Within harmonic transition-state theory on optB88-vdW//rev-vdW-DF2, the reaction Ir(EtCp)(CO)2* → Ir(CO)2* + (EtCp)* on Ir(111) precovered with 1.9 (EtCp) per nm² (1.61 nm² cell) (remark: the same calculation in rev-vdW-DF2 missed its lab check on clean surfaces' barriers; the barrier may be too high, as the path starts above the reactants' lowest state; may be too fast, as any rise to the separated fragments isn't counted) is found to have a log10 of the probability of reaction per impinging gas molecule at 300 °C, provided the layer does not block it of 0.0.

Within DFT-HSE06, a Sr–Cu defect pair (Sr_Hf–Cu_i) in monoclinic hafnia (space group P21/c) (charge 0, spin 1/2, about C1 symmetry, nucleus: Cu with 4 O at 1.90 to 1.93 Å and 2 Hf at 2.55 Å, part of the defect and with the most spin) is found to have a spin-up minus spin-down electron count in the atom's Voronoi cell of 0.633 electrons, a s-orbital spin population in the atom's PAW sphere of -0.001 electrons, a Np↑ − Np↓ in the atom's PAW sphere of -0.006 electrons and a d-orbital spin population in the atom's PAW sphere of 0.655 electrons.

one Cs adatom on freestanding monolayer h-BN with a ring vacancy of six atoms was studied in HSE06+rVV10 on r2SCAN+rVV10 geometries (remark: the same calculation in r2SCAN+rVV10 missed its lab check), where its binding energy at the most stable site, relative to the free atom (positive = bound) equals 3.19 eV, its saddle-point energy for passing through, measured from the free-atom limit equals -2.97 eV, its most favourable site energy, adatom on the perfect sheet taken as zero equals -2.91 eV and its transition-state energy for passing through the sheet, relative to an adatom on the pristine sheet equals -2.69 eV.

Within r2SCAN+rVV10, AlN:Zn,Hf (16.7 and 16.7 cat%, respectively), layered hexagonal structure with the layers fixed flat (clamped to the wurtzite phase's (0001) plane at -3% biaxial strain, one quasi-random Al32Zn8Hf8N48 cell) (remark: not checked against measurements) is found to have an energy relative to the wz film of 522.1 meV per formula unit.

the reaction Ta(CH3)3Cl2* → Ta(CH2)(CH3)2Cl2* + H* on Si-terminated TaSi2(10-12) precovered with 17.7 Ta per nm² (1.53 nm² cell) was studied in harmonic transition-state theory on RPBE//rev-vdW-DF2 (remark: the layer has a lower arrangement that the search missed; may be too fast, as any rise to the separated fragments isn't counted), where its log10 of the reaction probability per incident gas molecule at 300 °C equals 0.0.

Within DFT-PBEsol, the band of the symmetric C-H stretch of CH3 bonded to Si (2 modes per cell) at the reacting site after the step O-H* + SiMe3(OEt) → O-SiMe2(OEt)* + CH4 on amorphous SiO2 with 4.1 OH per nm² (1.5 nm² cell) (remark: such values missed their lab check in r2SCAN+rVV10; one small patch, and a learned potential made the glass; the product may have lower forms) is found to have an intensity-weighted ⟨ν̃_harm⟩ of 2953 cm⁻¹.

Within r2SCAN on HSE06 geometries, a C–Zr defect pair (C_Al–Zr_Al) in alpha-aluminum oxide (space group R-3c) (charge +1, spin 1/2, about C3 symmetry, nucleus: Al with 6 O at 1.77 to 2.21 Å, 3.0 Å from the atom with the most spin, mean of 3 alike) (remark: this charge is never the stable one) is found to have a spin-up minus spin-down electron count in the atom's Voronoi cell of 0.003 electrons.

Within DFT-r2SCAN, an O atom (bonded to 1 In, 1 Ga and 1 Zn; 3.45 Å from the defect) at an O vacancy holding one H (charge -1; as H on metal; the missing O was bonded to 1 In and 2 Zn; nearest metals Zn at 1.8 Å, Zn at 2.0 Å, In at 2.1 Å, In at 3.3 Å and Ga at 3.4 Å) in amorphous InGaZnO_x (In/Ga/Zn molar ratio 3/1/2) (remark: not checked against measurements; a learned potential made the glass; it may ionize in a larger cell; metals trap two of the electrons, and in HSE06 such forms are almost never as stable as charge +1; without the cell's charged background, about 0.2 eV higher per unit of positive charge; with the core hole its sign may differ) is found to have an O 1s XPS binding energy shift (initial-state approximation) referenced to the mean of all O sites in the defect-free film of -0.39 eV and an O 1s binding energy shift in the initial-state approximation, relative to the same atom without the defect of -0.16 eV.